crystal; space group; system; theory; remark; result
Pt9Ti2Ge; #123; O_i (q = 0) center, supercell size: 24 atoms; r2SCAN; -; electronic density of states near the Fermi level (within about 0.4 eV) 0.554 states/eV per atom
GeSi2; #11; -; HSE06; -; atomic volume 21.0 Å³/atom
Ni5ZrAs; #123; Ni_Zr (q = 0) center, 28-atom cell, chemical potentials of the pure elements; optB88-vdW; doubtful: it includes the strain energy of another functional's geometry; defect formation enthalpy ΔHf 1.82 eV
NiFe4Mn2; #166; -; r2SCAN; -; lowest zone-centre optic mode frequency (negative when imaginary) 84.16 1/cm
NiCo2Ir; #187; (11-20) facet, d_slab = 3.9 Å; r2SCAN+rVV10; doubtful: it includes the strain energy of another functional's geometry; γ_surf 2.86 J/m2
AgMgSr6; #139; (100) facet, d_slab = 5.7 Å; r2SCAN; -; "average distance from each atom to its closest neighbor 3.465 Å; geometric slab thickness excluding atomic radii 3.116 Å; min. internuclear distance 3.107 Å"
Ru3WNi2Cu2Al8; Fmmm; -; PET-OMat-S (machine-learned potential); -; bulk modulus B 156 GPa
GaYF6; #225; (001) facet, d_slab = 16.2 Å; r2SCAN; -; γ_surf 0.72 J/m2